Formula, System, Functional, Remark, "Energy of molecular adsorption, with negative values meaning bound [eV]"
amorphous SiO2 surface with an OH density of 4.1 nm⁻², "HfCl4 adsorbed on a full inhibitor layer of tris(dimethylamino)(methyl)silane (bound by SiMe(NMe2)3 + H* → SiC5H15N2* + C2H7N; 1.4 per nm²), 1.45 nm² cell", HSE06-D3(BJ)//r2SCAN+rVV10, not checked against measurements; one patch of a glass that a learned potential made; the slab has a lower form, -0.88